DFT results

r2SCAN with HSE06 band edges run on ordered ZnGe₀.₅Si₀.₅P₂ (#82), Ge_Zn defect, site 2a at 0 0 0 (remark: further charges may be stable) finished: transition level ε(2+/+) measured from the VBM = 1.19 eV, transition level ε(2+/+) measured down from the CBM = 0.70 eV, transition level ε(+/0) measured from the VBM = 1.47 eV, transition level ε(+/0) measured down from the CBM = 0.42 eV
r2SCAN with HSE06 band edges run on Ta9VO25 (I-4), V vacancy (remark: further charges may be stable) finished: transition level ε(3+/2+) measured from the VBM = 1.36 eV, transition level ε(3+/2+) measured down from the CBM = 2.68 eV, transition level ε(2+/-) measured from the VBM = 2.10 eV, transition level ε(2+/-) measured down from the CBM = 1.95 eV, transition level ε(-/5-) measured from the VBM = 2.41 eV, transition level ε(-/5-) measured down from the CBM = 1.64 eV
DFT (r2SCAN) run on EuCu (Pnma), (001) surface, ending in Cu over Eu finished: μ_loc (topmost Eu atoms) = 6.91 μB
DFT (r2SCAN) run on InGeTaS₅ (1 0 1) surface (#2), terminated by 3 S, with InS₂ beneath finished: E_surf = 0.03 J/m^2
DFT (r2SCAN) run on ZnO₂H₂ (#19), paired H-on-O and O-on-H antisites, charge: 0 (remark: ends as another defect, in which an exchanged atom lies far from the site that it was given) finished: formation energy of a close antisite pair = 4.91 eV
r2SCAN with HSE06 band edges run on Li7TaO6 (R3), Er on Li's site, site 3a at 0 0 0, in the growth that favours it most (remark: further charges may be stable) finished: formation energy E_f of the defect with charge +2 for a Fermi level at the top of the valence band = -6.41 eV, formation energy E_f of the defect with charge +1 for a Fermi level at the top of the valence band = -1.54 eV, formation energy E_f of the defect with charge 0 for a Fermi level at the top of the valence band = 3.72 eV
r2SCAN+rVV10 run on TiBa₂S₄ (1 0 1̄) surface (#11), Ba-terminated, with S beneath, from the bulk band edges finished: E_vac − E_VBM = 4.64 eV
r2SCAN+rVV10 with HSE06 band edges run on C₁₁H₁₀Cu₂I₂N₂S (#2), V_Cu defect, site 2i at 0.43 0.41 0.08, in equilibrium with the phases into which the crystal would decompose finished: formation energy E_f of the defect with charge 0 for a Fermi level at the top of the valence band = 1.60 eV, formation energy E_f of the defect with charge -1 for a Fermi level at the top of the valence band = 1.92 eV
r2SCAN with HSE06 band edges run on Ca4Al2Si2O11 (C2), O vacancy, site 4c at 0.22 0.23 0.99, in the growth that favours it most (remark: further charges may be stable) finished: energy of defect formation with the Fermi level at the gap centre = 0.94 eV
r2SCAN+rVV10 run on La6PS5 (C2/m), (10-1) surface, ending in La6PS5 over La6PS5 finished: outward displacement of the outermost La atoms relative to the slab centre = -0.14 Å, outward displacement of the outermost P atoms relative to the slab centre = 0.06 Å, outward displacement of the outermost S atoms relative to the slab centre = 0.08 Å
r2SCAN+rVV10 run on chalcopyrite ZnGeSb₂ (1 1 0) surface (#122), ZnGeSb₂-terminated, with ZnGeSb₂ beneath finished: scalar surface stress ½ Tr f (positive if tensile) = 0.6 N/m
DFT (r2SCAN) run on In₃La₅Ca (0001) surface (#189), terminated by 2 La, with La₃In₃ beneath and, on the other side, Ca-terminated, with La₃In₃ beneath finished: averaged surface energy E_surf = 0.85 J/m^2, mean surface stress (f_xx + f_yy)/2 (tension positive) = 0.6 N/m
r2SCAN+U run on Ti₃O₅ (0 0 1) surface (#12), O-terminated, with Ti beneath, from the bulk band edges finished: EA = 4.34 eV
DD-RSH-CAM run on BaGe₂As₂ (#105), Te_As defect finished: transition level ε(+/0) measured from the VBM = 0.63 eV, transition level ε(+/0) measured down from the CBM = 0.01 eV
DFT (r2SCAN) run on Sr5Nb4O15 (P-3c1), (01-11) surface, ending in SrO2 (out of SrO3) over O (out of SrO3) and O, from the bulk band edges finished: EA = 2.11 eV
r2SCAN+rVV10 run on In₂Sr₅P₆ (1 0 0) surface (#55), P-terminated, with Sr beneath finished: electron work function = 3.15 eV